Simulation summary

r2SCAN+rVV10 predicts that a shorted MFM stack of RuAl(110)/o-Hf₀.₅Zr₀.₅O₂(001) (Pca21)/RuAl(110) (8 cation planes thick, ordered alloy, CsCl-type RuAl strained to fit the film, abrupt single-domain model, polarization counted from cubic fluorite, with 1/2 O removed and 1/2 N added for each outermost cation at its top interface, polarized away from the top interface, planes counted from the interface that the polarization points away from) (remark: not checked against measurements) has an average atoms-in-molecules (AIM) charge per cation in cation layer 7 of 2.66 e and an average atoms-in-molecules (AIM) charge per cation in cation layer 8 of 2.34 e.
r2SCAN+rVV10 predicts that a shorted capacitor of wurtzite Al0.67Sc0.33N (0001) on Pt(111) and under Pd(111) (8 cation planes thick, ordered alloy with zigzag chains of the rarer cation, fcc Pt and fcc Pd strained to fit the film, abrupt single-domain model, polarized toward the top interface, planes counted from the interface that the polarization points away from) (remark: not checked against measurements) has an average atoms-in-molecules (AIM) charge per cation in cation layer 7 of 2.23 e and an average atoms-in-molecules (AIM) charge per cation in cation layer 8 of 2.16 e.
r2SCAN+rVV10 predicts that the short-circuited TiN(111)/Pca2_1-HfO₂(001)/TiN(111) heterostructure with each electrode terminated by its Ti plane (8 cation planes thick, rock-salt TiN strained to fit the film, abrupt single-domain model, polarization counted from cubic fluorite, polarized from bottom to top, with one O moved from the film's outermost layer into the electrode at the bottom interface, one per 79 Å², neutral cell, planes counted from the interface that the polarization points away from) (remark: not checked against measurements; an electrode reconstructed; the defect may be spread over several sites) has an average atoms-in-molecules (AIM) charge per cation in cation layer 7 of 2.64 e and an average atoms-in-molecules (AIM) charge per cation in cation layer 8 of 1.89 e.
r2SCAN+rVV10 gives a hexagonal wurtzite ZnO(0001) slab between the Ta-terminated (111) surfaces of two TaC electrodes shorted together (8 cation planes thick, rock-salt TaC strained to fit the film, single domain, planes counted from the interface that the polarization points away from) (remark: not checked against measurements; an interface reacted) an average atoms-in-molecules (AIM) charge per cation in cation layer 7 of 0.91 e and an average atoms-in-molecules (AIM) charge per cation in cation layer 8 of 0.32 e.
r2SCAN+rVV10 predicts that a shorted capacitor of tetragonal (P4mm) PbZr0.5Ti0.5O3 (001) between Pd(001) electrodes (16 cation planes thick, ending in (Zr,Ti)O2 below and PbO above, ordered alloy, fcc Pd strained to fit the film, single domain, polarized toward the top interface, planes counted from the interface that the polarization points away from) (remark: not checked against measurements) has an average atoms-in-molecules (AIM) charge per cation in cation layer 7 of 2.45 e, an average atoms-in-molecules (AIM) charge per cation in cation layer 8 of 1.40 e, an average atoms-in-molecules (AIM) charge per cation in cation layer 9 of 2.45 e, an average atoms-in-molecules (AIM) charge per cation in cation layer 10 of 1.40 e, an average atoms-in-molecules (AIM) charge per cation in cation layer 11 of 2.45 e and an average atoms-in-molecules (AIM) charge per cation in cation layer 12 of 1.40 e.